DFT results

non-crystalline InGaZnO4, O atom (of a hydroxyl; neighbours Zn at 1.92 Å (which has 3 O), Zn at 2.15 Å (5 O), In at 2.18 Å (7 O); H at 0.989 Å; 0.99 Å from the defect) at interstitial H (charge -1; as a hydroxyl; nearest metals Zn at 2.5 Å, Zn at 2.6 Å, In at 2.6 Å, In at 2.8 Å and Ga at 2.9 Å) by r²SCAN (remark: not checked against measurements; a learned potential made the glass; metals trap two of the electrons, and in HSE06 such forms are almost never as stable as charge +1; includes a lasting rearrangement of the glass; without the cell's charged background, about 0.2 eV higher per unit of positive charge; with the core hole its sign may differ) => ΔE_B(O 1s, initial state) with respect to the pristine-film O average 0.07 eV, change in the atom's initial-state O 1s binding energy on introducing the defect 0.07 eV